the free ion's multiplets run on SmZn₂Ga₂ [I4/mmm] finished: theoretical free-ion effective moment per f ion at room temperature = 1.6 μ_B
the free ion's multiplets run on Ba2YbCl6 [P-3m1] finished: theoretical free-ion effective moment per f ion at room temperature = 0.00 μ_B
the free ion's multiplets run on LaEuO2Se [I4mm] finished: theoretical free-ion effective moment per f ion at room temperature = 3.1 μ_B
the free ion's multiplets run on CeNiGeN [P4/nmm] finished: theoretical free-ion effective moment per f ion at room temperature = 2.6 μ_B
the free ion's multiplets run on Ce₂Au₂ZnGe [Pmc2₁] finished: theoretical free-ion effective moment per f ion at room temperature = 2.6 μ_B
the free ion's multiplets run on CaEu₂H₆ [P6̄] finished: theoretical free-ion effective moment per f ion at room temperature = 7.9 μ_B
the free ion's multiplets run on YbAl₂O₄Cl [P4/mmm] finished: theoretical free-ion effective moment per f ion at room temperature = 4.5 μ_B
the free ion's multiplets run on YbY₂O₄Cl [P4/mmm] finished: theoretical free-ion effective moment per f ion at room temperature = 4.5 μ_B
the free ion's multiplets run on Ce5Fe2B6 [R-3m] finished: theoretical free-ion effective moment per f ion at room temperature = 2.6 μ_B
the free ion's multiplets run on K4Li2Pr4Bi5 [P-3m1] finished: theoretical free-ion effective moment per f ion at room temperature = 3.6 μ_B
the free ion's multiplets run on A-type Eu₂O₃ finished: theoretical free-ion effective moment per f ion at room temperature = 3.1 μ_B
the free ion's multiplets run on YbP₂O₄Cl [Pmmm] finished: theoretical free-ion effective moment per f ion at room temperature = 4.5 μ_B
the free ion's multiplets run on SrSm₃C [Pm3̄m] finished: theoretical free-ion effective moment per f ion at room temperature = 1.6 μ_B
the free ion's multiplets run on EuBiGeO₆ [P312] finished: theoretical free-ion effective moment per f ion at room temperature = 3.1 μ_B
the free ion's multiplets run on Cs2NaCeI6 [Fm-3m] finished: theoretical free-ion effective moment per f ion at room temperature = 2.6 μ_B
the free ion's multiplets run on Eu(OH)Br₂ [P2₁/m] finished: theoretical free-ion effective moment per f ion at room temperature = 3.1 μ_B
the free ion's multiplets run on SmYSb [I4/mmm] finished: theoretical free-ion effective moment per f ion at room temperature = 1.6 μ_B
the free ion's multiplets run on cubic Rb₂KHoF₆ finished: theoretical free-ion effective moment per f ion at room temperature = 10.5 μ_B
the free ion's multiplets run on Sm3Ir2Si2 [Cmcm] finished: theoretical free-ion effective moment per f ion at room temperature = 1.6 μ_B
the free ion's multiplets run on L21 SmCu₂In finished: theoretical free-ion effective moment per f ion at room temperature = 1.6 μ_B
the free ion's multiplets run on SmAl₂Ge₂ [P3̄m1] finished: theoretical free-ion effective moment per f ion at room temperature = 1.6 μ_B
the free ion's multiplets run on KEuAlNbO₆ [P1] finished: theoretical free-ion effective moment per f ion at room temperature = 3.1 μ_B
the free ion's multiplets run on Ba₂EuTaO₆ [I4/m] finished: theoretical free-ion effective moment per f ion at room temperature = 3.1 μ_B
the free ion's multiplets run on NdMg₂Pt₃In₃ [Amm2] finished: theoretical free-ion effective moment per f ion at room temperature = 3.7 μ_B